Calculated properties

Hg2Ag4Ge2PS7 [No. 8] (long dopant–dopant distance) was studied in r²SCAN, where its defect pairing energy (negative when pairing is favourable) equals -0.021 eV.

intermetallic TaTi7Ru6Cu2 [No. 8] (two solute atoms near each other) was studied in r2SCAN+SOC (remark: doubtful: it includes the strain energy of another functional's geometry), where its defect pairing energy (negative when pairing is favourable) equals 0.053 eV.

Al7In4GeAs10Sb2 [No. 8] (long dopant–dopant distance) was studied in r²SCAN (remark: doubtful: the reference from which the result counts may be unsound), where its defect pairing energy (negative when pairing is favourable) equals -0.091 eV.

Al16P10SiAs5 [Cc] (far pair) was studied in GGA-PBEsol, where its defect pairing energy (negative when pairing is favourable) equals -0.055 eV.

Within r²SCAN, intermetallic Au8CdCu5Zn2 [No. 8] (long dopant–dopant distance) (remark: doubtful) is found to have a defect pairing energy (negative when pairing is favourable) of -0.325 eV.

Within BEEF-vdW, scandium molybdenum nitride (Sc7MoN8) [No. 69] (two solute atoms near each other) (remark: doubtful: it includes the strain energy of another functional's geometry) is found to have a defect pairing energy (negative when pairing is favourable) of -0.507 eV.

Within MACE-MPA-0 (machine-learned potential), Na8SbSe7 [No. 8] (middle impurity pair) is found to have a defect pairing energy (negative when pairing is favourable) of -0.603 eV.

Within GGA-PBEsol, Sn2Zn2Cu4TeS5Se2 [No. 1] (middle impurity pair) is found to have a defect pairing energy (negative when pairing is favourable) of 0.024 eV.

Within MS1, Mg7ReC12 [P1] (middle pair) (remark: doubtful: it includes the strain energy of another functional's geometry) is found to have a defect pairing energy (negative when pairing is favourable) of -0.802 eV.

Within HISS+SOC, Ti2TaNbAl10Hg2 [Pmm2] (far pair) (remark: doubtful: it includes the strain energy of another functional's geometry) is found to have a defect pairing energy (negative when pairing is favourable) of -0.916 eV.

Within r²SCAN, Ag13Sc13S2O24 [No. 148] (middle impurity pair) is found to have a defect pairing energy (negative when pairing is favourable) of 1.729 eV.

Pb4O7Br [No. 44] (two solute atoms near each other) was studied in SOGGA11 (remark: doubtful: it includes the strain energy of another functional's geometry), where its defect pairing energy (negative when pairing is favourable) equals 0.095 eV.